YMgTiS4 (Imma)
functional: DFT-HSE06
calculated least direct gap: 2.13 eV

Ag3ScF7 (No. 8)
functional: DFT-HSE06
calculated least direct gap: 0.20 eV

Li2MnHfO4 (No. 119)
functional: DFT-HSE06
calculated least direct gap: 3.45 eV
calculated band gap with spin-orbit coupling: 3.44 eV

In2UBr4F2 (C2/m)
functional: DFT-HSE06
calculated least direct gap: 3.37 eV